Simulation summary

DFT (r2SCAN) run on As3Fe2S (Pm) finished: S 3p electron count per atom (filled states) = 4.4, occupied S 3p band center relative to the Fermi level = -4.67 eV
DFT (r2SCAN) run on MgNiRhSc (P4mm) finished: Fermi-level density of states = 0.30 per eV per atom
DFT (r2SCAN) run on CrHf2V3 (R-3m) finished: real part of the dielectric constant at a wavelength of 633 nm = -1.6, imaginary relative permittivity (2nk) at 633 nm = 37
DFT (r2SCAN) run on Pr2ZrS5 (Pnma) finished: Vzz at the Zr nucleus = -5.13 ×10²¹ V/m², asymmetry parameter of the electric field gradient at Zr = 0.90, Zr quadrupolar coupling magnitude = 21.8 MHz, highest Zr NQR frequency = 5.87 MHz
DFT (r2SCAN) run on FO3TaZn (P-1) finished: K/μ = 2.05, longitudinal elastic wave velocity (vl) = 4.23 km/s, shear wave velocity = 2.30 km/s, average speed of sound = 2.57 km/s, Debye temperature TD = 327 K, minimum lattice contribution to the thermal conductivity = 0.90 W m-1 K-1
r2SCAN+rVV10 run on C11H12O5 (P1) finished: effective mass of electrons = 2.40 m_0
DFT (r2SCAN) run on Sc5Al2As (I4/mcm) finished: net magnetization = 0.00 Bohr magnetons per atom
DFT (r2SCAN) run on HfLaPd2 (P4/mmm) finished: perceptual lightness L* = 74, CIELAB a* = 2, CIELAB yellow-blue coordinate b* = 6, colour coordinate C* (CIELAB) = 6
DFT (r2SCAN) run on MgPd3In2 (P-3m1) finished: first-neighbor distance r(Pd–In) = 2.77 Å, first-neighbor distance r(Mg–Pd) = 2.80 Å
DFT (r2SCAN) run on Ge3PRh6Zr (P-6m2) finished: Zr 4d electron count per atom (filled states) = 2.8, occupied Zr 4d band center relative to the Fermi level = -2.74 eV, Rh 4d electron count per atom (filled states) = 8.3, occupied Rh 4d band center relative to the Fermi level = -3.11 eV, Ge 4s electron count per atom (filled states) = 1.3, occupied Ge 4s band center relative to the Fermi level = -9.77 eV
DFT (r2SCAN) run on F7LaTi (P21/c) finished: valence-band separation Ev1 − Ev2 = 0.00 eV
DFT (r2SCAN) run on CuIn3La3Pd2 (P-62m) finished: real part of the dielectric constant at a wavelength of 633 nm = -2.0, imaginary relative permittivity (2nk) at 633 nm = 20
DFT (r2SCAN) run on NbNiPdTa (P4mm) finished: computed energy gap = 0.00 eV
DFT (r2SCAN) run on CaCs2O12Pu3 (P-1) finished: total ms (with SOC) = 1.87 μB per formula unit
DFT (r2SCAN) run on NbRhPd2 (I4/mmm) finished: plasma frequency ωp = 3.47 eV, Fermi velocity vF (rms) = 4.08 ×10⁵ m/s, product of resistivity and mean free path = 20.1 ×10⁻¹⁶ Ω m², smallest principal plasma frequency = 3.39 eV, largest intraband plasma frequency = 3.61 eV, ρ × λ (best axis) = 17.8 ×10⁻¹⁶ Ω m²
DFT (r2SCAN) run on Al6PdZn2 (Immm) finished: G = 50.0 GPa, modulus of elasticity = 127 GPa, Poisson ratio = 0.27, crystal density = 4.30 g/cc, bulk modulus = 93.1 GPa, universal anisotropy index A^U = 0.61